First-principles data

Calculations on MnOSbSm (space group No. 129) with r²SCAN yield a shear modulus of 37.1 GPa, a Young's modulus of 94.6 GPa, a Poisson ratio of 0.27, a density of 7.01 g/cm³, a hydrostatic bulk modulus of 68.7 GPa and a universal anisotropy index of 0.32.
With r²SCAN, we obtain for intermetallic Zr2Au3Zn5 (space group No. 36) a formation energy of -0.4 eV per atom.
Calculations on Sc2HfNi4Ge2Si2 (space group Immm) with r²SCAN yield a field gradient Vzz (Sc) of -1.37 ×10²¹ V/m², a field gradient's asymmetry (Sc) of 0.71, a quadrupole coupling size (Sc) of 7.31 MHz, a highest NQR line (Sc) of 1.48 MHz, a field gradient Vzz (Hf) of -2.91 ×10²¹ V/m² and a field gradient's asymmetry (Hf) of 0.49.
Calculations on intermetallic Y3NiPd2 (space group No. 11) with r²SCAN yield a formation energy of -0.7 eV per atom.